Crystal  Symmetry  Case  Theory  Remark  Result
ferroelectric orthorhombic hafnia  -  (H_i–Al_Hf) defect complex, charge +1, spin 1/2, about C1 symmetry, nucleus: O with 2 Hf at 2.04 to 2.13 Å and 1 O at 2.29 Å, with the most spin  r²SCAN on HSE06 geometries  a lower, rearranged state exists; the electron may be partly the host's own  ¹⁷O CQ -9.46 MHz; local spin population from Voronoi analysis 0.570 electrons
α-gallium(III) nitride  -  (V_Ga–Zn_Ga) defect complex, overall spin moment 2 μB when the defect charge is 0, 3 μB when it is -1, metastable arrangement when it is 0  DFT-HSE06  the same atoms are lower as another defect; may be a broken-symmetry spin state; the spin is unsure; such values missed their lab check  Franck–Condon relaxation energy in charge state 0 after a vertical transition from charge state -1 0.53 eV; Huang–Rhys factor in charge state 0, starting from the geometry of charge state -1 13; effective harmonic phonon energy of the q = 0 potential energy curve in the 0/-1 configuration coordinate diagram 33 meV; Franck–Condon relaxation energy in charge state -1 after a vertical transition from charge state 0 0.41 eV; Huang–Rhys factor in charge state -1, starting from the geometry of charge state 0 10; effective harmonic phonon energy of the q = -1 potential energy curve in the 0/-1 configuration coordinate diagram 30 meV
aqueous cleavage of the Ge-Si bond of Ge(OH)-Si at a corner of a ten-atom cage cut from silicon and capped with H, as on a (111) face, with Si elsewhere (a cluster model of SiGe) by F⁻  -  adduct-free direct pathway, 1 M etchant, 3 added explicit waters  PBE0-D3(BJ)/SMD//B3LYP-D4  this method missed its lab check  relative Gibbs energy of the pre-reactive complex (25 °C, separated reactants as zero) 23.4 kJ/mol; Gibbs free energy of the transition state (Ge–F formation, Ge–Si cleavage and H transfer) relative to the separated reactants at 25 °C 146.6 kJ/mol; ΔG(separated reactants → product complex) at 25 °C 60.8 kJ/mol
amorphous In-Zn oxide (In:Zn = 1:1)  -  O atom (bonded to 3 In and 1 Zn; 3.36 Å from the defect) at an O vacancy with one H 2.3 Å away (charge -1; as H on metal; the missing O was bonded to 1 In and 3 Zn; the metals nearest to the vacant site are In at 1.5 Å, Zn at 1.7 Å, Zn at 1.9 Å, Zn at 2.4 Å and Zn at 3.4 Å)  HSE06 on r²SCAN geometries  such values missed their lab check; a learned potential made the glass; it may ionize in a larger cell; metals trap two of the electrons, and in HSE06 such forms are almost never as stable as charge +1  NQCC C_Q for ¹⁷O -1.63 MHz
c-boron nitride  -  (V_N–Si_B) defect complex, lowest formation energy configuration for each q  DFT-r2SCAN  not checked against measurements  trace of the relaxation volume tensor for q = +2, EF at the VBM 5.1 Å3; relaxation volume for q = +2, EF at the CBM 6.2 Å3; dΔE_f/dε for (001) in-plane biaxial strain (positive in tension), q = +2, εF = 0 at the VBM -198 meV/%; strain derivative of the defect formation energy for uniaxial stress along [110] (tensile strain positive), charge state +2, EF at the VBM, minimum over defect orientations -149 meV/%; maximum strain derivative of the defect formation energy over orientations, uniaxial tension along [110], charge state +2, Fermi level at the VBM -50 meV/%
interstitial O near the Si(001)/Si2N2O interface  -  interface 2, 0.3 Å deep in Si, 2 bonded Si neighbours when charged 0, 2 when charged -2  TASK  one site in one model; one charge is only metastable; its rebonding leaves an atom further out short of a bond; the defect moves or rebonds away from this site; the same calculation in HSE06 missed its lab check  E(0/-1) − EV, with EV of Si 2.32 eV
rs-GaN with 8.33 cation% Li and 16.7 cation% Hf  -  fully relaxed Ga36Hf8Li4N48 supercell, one special quasi-random structure  r²SCAN+rVV10  -  average volume per cation 19.82 Å3
COOH/Ru(0001) precovered with cod at a density of 1.3 nm⁻²  -  1.59 nm² cell, cod: 1,5-cyclooctadiene  rev-vdW-DF2  this method missed its lab check on clean surfaces; the clean surface's cell may differ in width  change in adsorption energy relative to the clean surface (positive = weaker binding) -0.13 eV
the reaction Sc(Me-amd)Cp2(g) + 25/4 [AlH(CH3)2]2(g) → Al3Sc(s) + 2 AlCp(g) + 15/2 Al(CH3)3(g) + C2H4(g) + 2 HCN(g) + 13/2 H2(g) + 5/2 CH4(g)  -  Me-amd: N,N'-dimethylacetamidinate  optB88-vdW//rev-vdW-DF2  this method missed its lab check, putting depositions too far uphill  E_elec(products) − E_elec(reactants) 10.93 eV; reaction free energy at 200 °C with each gas at 1 bar 0.63 eV; reaction free energy at 300 °C with each gas at 1 bar -1.31 eV; reaction free energy at 400 °C with each gas at 1 bar -3.24 eV
4H-SiC  P63mc  Mg on Si's site next to Si on C's site, on the hexagonal site of Si and the quasi-cubic site of C, net spin 2 μB at charge +2 and 1 μB at charge +1, in a metastable form at charge +2  DFT-r2SCAN  it has rearranged away from the named sites; one charge is never the lowest (negative U); such energies were too low in their lab check  classical (Franck-Condon) emission energy for radiative electron capture at charge +2 1.53 eV; vertical valence-band-to-defect transition energy, initial charge +2 1.07 eV
reaction H2* → 2 H* on Al/Cu-terminated θ-CuAl2(101)  -  -  r²SCAN+rVV10//rev-vdW-DF2  the same calculation in rev-vdW-DF2 missed its lab check; only an estimate, as no saddle converged  activation energy from the adsorbed reactant 0.42 eV; apparent activation energy relative to the gas-phase reactant 0.39 eV
bare Ir(111)  -  surface Ir atom (bonded to 9 Ir, and to 2 C of the adsorbate; 0.1 Å above the adsorbate-free surface's top heavy atom) beside intact adsorbed RuCp2, coverage 0.98 per nm²  r²SCAN ΔSCF on r²SCAN+rVV10 geometries  its lab check passed, but had no case like this; partly dissociated, with a bond stretched by over 18%; at best metastable, as a reacted form is lower  EB(Ir 4f7/2) (EF = 0, calibrated to one experimental line) 60.66 eV; XPS chemical shift of Ir 4f7/2 from the substrate component -0.15 eV; Ir 4f7/2 CLS in the initial-state approximation, relative to the substrate peak -0.35 eV; final-state contribution to the Ir 4f7/2 core-level shift relative to the substrate peak 0.20 eV
a-Si2N2O (1.7 NH2 nm⁻², 3.4 OH nm⁻², 3.4 NH nm⁻²)  -  etch step (*NH)2(*O)Si(OH) + HCl(g) → (*NH)2SiCl(OH) + *OH (HCl breaking the Si-O back bond), fourfold-coordinated Si, initially 1.62/1.66 Å from its O neighbors and 1.70/1.73 Å from its N neighbors, 1.66 Å bond dissociates, 1.18 nm² simulation cell  rev-vdW-DF2//r²SCAN+rVV10  r2SCAN+rVV10 missed its lab check on barriers; a higher saddle may lie on the way; its edge-sharing tetrahedra may be unusually reactive; one patch of a glass that a learned potential made; one site of one small amorphous model; the saddle covers only a later part of the step; the surface is metastable, as it has a lower form  TS energy relative to isolated reactants 0.91 eV
In-Ga-Zn oxide (amorphous, 1:3:6 metal atomic ratio)  -  Ga atom (bonded to 4 O at 1.80 to 1.87 Å), undefected host, quenched structure no. 6  r²SCAN with semicore states  such values missed their lab check; a learned potential made the glass  nuclear quadrupole coupling constant C_Q of ⁷¹Ga 20.4 MHz
S-covered ZrN(100) at a coverage of 2.4 S atoms/nm², starting from the clean surface  -  reaction 1/2 S2(g) → S(surface), 0.84 nm² supercell  RPBE//r²SCAN+rVV10  not checked against measurements  mean energy change of the reaction on going from zero to this coverage -1.83 eV; average ΔE of reaction over the coverage range from 1.2 per nm² to the present coverage -1.69 eV
AlP (F-43m) with C replacing 3.12% of the Al atoms (7.6×10²⁰ cm⁻³)  -  periodic dopants in charge state q = 0, undoped lattice parameters from r2SCAN, w/o SOC  HSE06 on r²SCAN geometries  not checked against measurements  magnetic moment per dopant atom 1 Bohr magnetons; magnetic moment of the carbon atom 0.12 Bohr magnetons; moment carried by the atoms neighbouring carbon 0.17 Bohr magnetons